Calculated properties

| crystal | system | theory | remark | out-of-plane polar cation–anion displacement in cation layer 1 [Å] | out-of-plane polar cation–anion displacement in cation layer 2 [Å] | out-of-plane polar cation–anion displacement in cation layer 3 [Å] | out-of-plane polar cation–anion displacement in cation layer 4 [Å] | out-of-plane polar cation–anion displacement in cation layer 5 [Å] | out-of-plane polar cation–anion displacement in cation layer 6 [Å] |
|---|---|---|---|---|---|---|---|---|---|
| orthorhombic (Pca2_1) Hf0.5Zr0.5O2(111) ferroelectric capacitor with Ru(0001) electrodes at zero bias | 6 cation planes thick, ordered alloy, hcp Ru strained to fit the film, abrupt single-domain model, polarization counted from cubic fluorite, polarized from bottom to top, with one added H atom just under cation plane 6 from the bottom (by its place in the cubic fluorite), one per 45 Å², neutral cell, planes counted from the interface that the polarization points away from | r2SCAN+rVV10 | not checked against measurements | 0.15 | 0.18 | 0.17 | 0.17 | 0.17 | 0.35 |
| P4mm BaTiO3(001) slab between two RuO2-terminated SrRuO3(001) electrodes held at the same potential | 13 cation planes thick, ending in BaO, cubic perovskite SrRuO3 strained to fit the film, abrupt single-domain model, planes counted from the interface that the polarization points away from | r2SCAN+rVV10 | not checked against measurements | 0.01 | 0.05 | 0.05 | 0.06 | 0.04 | 0.06 |